- In₅Ru₂Hf₄ (P2/m): r2SCAN DOS at E_F 0.52 per eV per atom
- Rb2KScBr6 (P21/c): r2SCAN+rVV10 E_above_hull 12 meV atom⁻¹, cohesive energy 3.57 eV per atom, theoretical density 3.51 g/cm³
- Ti₃CsF₉ (C2/m): r2SCAN+U DOS at E_F 0.23 per eV per atom
- TaLi₂O₃ (Fddd): r2SCAN CBM effective mass 2.30 m_0
- La6Ga2Si (Immm): r2SCAN cell volume per atom 30.8 A^3/atom
- Mn₃Nb₂Ge (R3̄m): r2SCAN shortest Mn–Mn distance 2.48 Å, closest Mn–Ge contact distance 2.52 Å, closest Nb–Ge contact distance 2.91 Å
- C₁₀H₁₁NO₃S (P1̄): r2SCAN+rVV10 energy separation ΔE to the next valence band 0.01 eV
- Mg3Ni3PtO8 (R-3m): r2SCAN+U average nickel spin moment with its induced spin polarisation included 2 μ_B